Computed values

[r²SCAN+rVV10] non-crystalline SiO₂ with 4.1 surface OH groups per square nanometer, reaction C8H11O2Si* + H2 → C8H12O2Si + H* at a full inhibitor layer of trimethoxy(phenyl)silane (bound by SiPh(OMe)3 + H* → SiC8H11O2* + CH4O; 2.1 per nm²), 1.45 nm² cell (remark: one patch of a glass that a learned potential made; the slab has a lower form): Bader charge of the reacting O atom at the transition state = -1.56 e, Bader charge of the reacting Si atom at the transition state = 3.17 e
[r2SCAN] CoSi₂ (Fm3̄m), freestanding 1.24 nm thick membrane with (100) surface orientation, made, 9 atomic layers, both faces Si-terminated, with 7.1 F atoms/nm² adsorbed in an ordered layer on the top face: adsorption height of F relative to the highest film atom = 1.55 angstrom, shortest F–Si adsorbate–substrate distance = 1.62 angstrom